Simulation summary

| Formula | Space group | Functional | Bulk over shear modulus | Longitudinal sound speed [km/s] | Transverse sound speed [km/s] | Mean sound speed [km/s] | Debye temperature [K] | Minimum lattice thermal conductivity [W/(m K)] |
|---|---|---|---|---|---|---|---|---|
| Sr$_{2}$Fe(CO$_{3}$)F$_{5}$ | P2$_{1}$/c | r2SCAN+U | 2.41 | 4.85 | 2.50 | 2.80 | 351 | 0.97 |